r2SCAN+D3(BJ) run on 4H-GaSe, ε = +2% along [1-100], all other strain components zero finished: avg. NN distance rNN = 2.448 Å, shortest Se–neighbor distance in the first coordination shell = 2.463 Å, d_max from Se to its first coordination shell = 2.476 Å
r2SCAN run on Rb2ThAu2Se4 (space group C2/m), on the lattice of Rb2ThAu2Te4 finished: avg. NN distance rNN = 2.885 Å, average distance from the Se site to its first coordination shell = 2.594 Å